Computed values

Co(C5H7O2)3 at the bare Cu(111) surface, molecularly adsorbed at 0.67 per nm² by rev-vdW-DF2 (remark: the same calculation in r2SCAN+rVV10 missed its lab check; partly dissociated, with a bond stretched by over 18%) => adsorption energy E_ads (negative = exothermic) -1.13 eV
GaAl7N8 (#8), point defect Ru(i), chemically ordered alloy, elemental reservoirs (Δμ_i = 0 for all species) by DFT-HSE06 (remark: a lower state may be missing; a hybrid suits this metal reservoir poorly; not checked against measurements) => ΔH_f (E_F = E_VBM + E_g/2) 6.93 eV, preferred defect charge q with the electron chemical potential at mid-gap 2 e, defect formation energy of the +3 charge state for E_F at the valence band edge 1.17 eV, defect formation energy of the +2 charge state for E_F at the valence band edge 1.70 eV, defect formation energy of the +1 charge state for E_F at the valence band edge 5.02 eV, defect formation energy of the 0 charge state for E_F at the valence band edge 8.70 eV
F segregated to the coincidence interface between Mo(110) and N-terminated wurtzite AlN(000-1), site of lowest segregation energy, one solute atom per 0.84 nm², near-coincidence match of 6:5 surface cells, in-plane rotation 19.5°, misfit accommodated by straining AlN 1.4% and -0.6% by DFT-r2SCAN (remark: an idealized interface, with no sites tried inside the AlN) => closest F-Mo separation at the solute atom 2.19 Å, closest F-N separation at the solute atom 2.48 Å, closest F-Al separation at the solute atom 2.64 Å, q_Bader of the F solute -0.79 e, atomic volume of the F solute (Voronoi) 14.1 Å3
gas-phase dissociative ionization e⁻ + HMe-amd → Me-amd + H⁺ + 2 e⁻, parent molecule: N,N'-dimethylacetamidine by PBE0-D3(BJ)//ωB97X-D3(BJ) => thermochemical reaction threshold ΔE(0 K) 17.52 eV
tungstenite (tungsten(IV) sulfide) (#194), point defect Hf(W), at the chemical-potential limit giving the lowest formation energy, Δμ(Hf) = -2.67 eV, Δμ(W) = 0 eV (elemental references) by r2SCAN+rVV10 with HSE06 band edges (remark: not checked against measurements) => defect formation energy of the 0 charge state for E_F at the valence band edge 1.68 eV, defect formation energy of the -1 charge state for E_F at the valence band edge 2.03 eV, defect formation energy of the -2 charge state for E_F at the valence band edge 2.85 eV, ΔH_f (E_F = E_VBM + E_g/2) 1.24 eV
amorphous HfO2, reaction Hf-O + H2 → Hf-H + H-O of one molecule with one Hf-O bond, at one 1.91 Å bond picked for a low product, with the attacked Hf bonded to 6 O, and the leaving O to 2 Hf at an angle of 140° to the bond by transition-state theory on r2SCAN+rVV10 (remark: not checked against measurements; a learned potential made the glass; other bonds change too; includes the molecule's move from another atom, where it may react more easily; the attacked bond doesn't fully break; no tunnelling or back reaction) => decadic logarithm of the kinetic prefactor in s⁻¹ with the zero-point vibrational term at 25 °C 14.0, decadic logarithm of the kinetic prefactor in s⁻¹ with the zero-point vibrational term at 400 °C 13.3, decadic logarithm of the kinetic prefactor in s⁻¹ with the zero-point vibrational term at 900 °C 13.1
additional gallium atom in an a-C:H matrix with 36 atomic percent hydrogen, charge state 0, averaged over cells by r2SCAN+rVV10 on r2SCAN geometries (remark: not checked against measurements; the glass is a bond-switching model; charge or spin leaves the guest in some cells; a lower path may be missing) => overall barrier to travel 10 Å from the most stable position 2.45 eV
an isolated pair of neutral N and Rb atoms, lowest electronic state found, spin-unrestricted by scalar-relativistic r2SCAN (remark: spin-contaminated, so the true ground state's may differ) => net number of unpaired electrons at 0.3 Å 0.00, net number of unpaired electrons at 0.35 Å 0.00
CoSi2 (Fm-3m), Al on Co's site, rich limits set by the pure elements or spontaneous vacancies, ignoring other compounds by DFT-r2SCAN (remark: not checked against measurements) => defect formation energy of dissolved Al, Co-rich chemical potentials, bulk Al reference 2.26 eV, defect formation energy of dissolved Al, Si-rich chemical potentials, bulk Al reference 1.03 eV
As dangling bond (backed by two Ga and one As) near the interface of Al2O3 on As-terminated GaAs(001), 1.6 Å into the GaAs from interface 2, the lower As-terminated (001) face of GaAs against Al2O3, total charge 0, reaction: As• + H2 → As-H + H by HISS (remark: one path at one site in one model; the bonds that change differ from those named; the released atom ends up bonded, not free; not checked against measurements) => energy of the transition state relative to the neutral passivated site alone and a free H atom -1.71 eV, energy of the final state relative to the neutral passivated site alone and a free H atom -2.21 eV
zinc-blende InP (F-43m), Pd on In's site by DFT-HSE06 => upper limit of the stable charge-state range 1 e
gaseous SiBr2I2, name: dibromodiiodosilane by binary-encounter-Bethe (BEB) theory on Hartree-Fock orbitals with an ωB97M-V threshold (remark: not checked against measurements) => maximum of the total ionization cross section σ_ion(E) for electron collisions 20.1 Å², electron energy at the peak of the ionisation cross section 58 eV
O2* → 2 O* on acac-precovered Ir(111) (1.9 acac/nm²), 1.61 nm² cell, acac: acetylacetonate by optB88-vdW//rev-vdW-DF2 (remark: the same calculation in rev-vdW-DF2 missed its lab check on clean surfaces' barriers; the barrier may be too high, as the path starts above the reactants' lowest state; any barrier to entering the layer is left out) => saddle-point energy with respect to the gaseous reactant -1.61 eV
non-crystalline SiOCN with 11 atom % H (represented by Si40O40N18C10H14), reaction Si-C + HF → Si-F + H-C of one molecule with one Si-C bond, at one 1.98 Å bond picked for a low transition state, with the attacked Si bonded to 2 O, 1 N and 1 C, and the leaving C to 2 H and 2 Si at angles of 97°, 109° and 140° to the bond by rev-vdW-DF2 on r2SCAN+rVV10 geometries (remark: not checked against measurements; the glass is a bond-switching model) => pre-reaction complex (PRC) formation energy from the free gas molecule and the empty glass host -0.54 eV
gas-phase formation of the bare As⁺ ion via e⁻ + As(NH2) → As⁺ + NH2 + 2e⁻ by B2GP-PLYP-D3(BJ)//ωB97X-D3(BJ) (remark: not checked against measurements; a ground state's spin is unsure; an atom's spin-orbit lowering may be too small) => thermochemical reaction threshold ΔE(0 K) 12.26 eV
amorphous In-Zn-O with In:Zn = 1:3, In atom (with a share of the trapped electrons; neighbours O at 2.20, 2.21, 2.32 and 2.32 Å; nearest metal Zn at 2.87 Å; 1.9 Å from the defect) at an O vacancy (charge 0; the missing O was bonded to 1 In and 3 Zn; nearest metals Zn at 1.7 Å, In at 1.9 Å, Zn at 1.9 Å, Zn at 2.2 Å and Zn at 3.0 Å) by DFT-r2SCAN (remark: such values missed their lab check, which had only other elements; a learned potential made the glass; it may ionize in a larger cell) => QCC C_Q for In-115 -208 MHz, EFG asymmetry parameter η 0.78